Within r2SCAN + T-matrix and Boltzmann transport, Al on C's site in 3C-SiC in F-43m (charge +3, 2 unpaired electrons, Al relaxed off the site, like an interstitial beside a vacancy, no free-carrier scattering, 1e20 defects/cm³) (remark: this method missed its lab check on dopants that give free carriers; leaves out scattering by the defect's spin or reorientation) is found to have an average phonon-defect relaxation rate 1/τ at 2 THz, mass mismatch only of 0.019 ns⁻¹, an average phonon-defect relaxation rate 1/τ at 3 THz, mass mismatch only of 0.10 ns⁻¹, an average phonon-defect relaxation rate 1/τ at 4 THz, mass mismatch only of 0.38 ns⁻¹, an average phonon-defect relaxation rate 1/τ at 6 THz, mass mismatch only of 2.7 ns⁻¹, an average phonon-defect relaxation rate 1/τ at 8 THz, mass mismatch only of 15 ns⁻¹ and an average phonon-defect relaxation rate 1/τ at 12 THz, mass mismatch only of 11 ns⁻¹.